First-principles data

AlB₂P₂As (space group #156), (112̄0) surface, 8.3 Å film / DFT-r2SCAN / valence band maximum below the vacuum level 4.87 eV